- ZrS3 in P21/m, -1.5% uniaxial strain along [001]: GFN1-xTB (tight binding) (remark: doubtful: it relaxed to a cell whose proportions differ from the given one's by over 8%) volume per atom 19 Å^3/atom
- orthorhombic Mo2VHfN2 in No. 38: DFT-PBEsol volume per atom 12 Å^3/atom
- triclinic C8H7ClO2Ru in No. 2: r2SCAN+rVV10 (remark: doubtful) directional harmonic mean hole mass ⟨1/mh*⟩⁻¹ 7.441 m₀
- orthorhombic ZrW3S6Te2 in No. 44, under uniaxial strain of +2% in the [001] direction: r2SCAN+D3(BJ) theoretical VBM–CBM gap 0.0 eV
- tetragonal Al4Ni2CoTa in No. 123: DFT (LDA) (remark: doubtful: it includes the strain energy of another functional's geometry) formation enthalpy -0.4 eV per atom
- trigonal W3NbS3Se5 in No. 156, at 2 gigapascals: r2SCAN+D3(BJ) D(E) averaged from about 0.4 eV below to about 0.4 eV above EF 0.213 states/eV per atom
- chalcopyrite zinc silicon arsenide in No. 122: hybrid DFT (HSE06) unit cell dimension a 5.624 angstrom, cell parameter along the c axis 10.92 angstrom, crystallographic density Dx 4.679 g/cm³, average nearest-neighbor distance ⟨dNN⟩ 2.387 angstrom, minimum first-shell distance around Zn 2.464 angstrom, longest Zn bond length in the first coordination shell 2.464 angstrom [observed: a = 5.606, c = 10.886 Å (chalcopyrite, 298 K), density = 4.69 g/cm³ (298 K, pycnometry)]
- Hf2PtSi2 in Immm: PET-OMat-S (machine-learned potential) lowest optical-branch frequency at the BZ center (negative for an imaginary mode) 80.04 cm^-1